Calculated properties

According to rev-vdW-DF2, subsurface interstitial P under the N-terminated ε-TaN(10-11) surface (1.2 P atoms/nm², most stable site 2.15 to 4.3 Å deep) (remark: a host atom moved far off its site) has a vibrational wavenumber of P in the frozen host (lowest of its three modes) of 231 cm^-1, a median of the three phosphorus vibration frequencies in the rigid-lattice approximation of 406 cm^-1 and a highest of the three P normal-mode frequencies in a rigid host of 530 cm^-1.